First-principles data

Crystal & Space group & Functional & Result \\
\hline
RhNi2Co & #139 & r2SCAN & mean atoms-in-molecules (AIM) basin volume for Co 10.3 Å³; mean atoms-in-molecules (AIM) basin volume for Ni 10.7 Å³; mean atoms-in-molecules (AIM) basin volume for Rh 14.7 Å³ \\
FeCu2Ba2O6 & #12 & r2SCAN & avg. spin mag. moment per Fe (own + induced) 1.99 Bohr magnetons \\
FeCs4O4 & #14 & HSE06 & size of the largest magnetic moment inside any iron atomic sphere 3.05 Bohr magnetons; size of the largest magnetic moment inside any oxygen atomic sphere 0.13 Bohr magnetons \\
La3RhAuO & P21/m & r2SCAN & reflectance (λ = 450 nm) 42 %; reflectance (λ = 550 nm) 38 %; reflectance (λ = 633 nm) 45 %; reflectance (λ = 650 nm) 46 % \\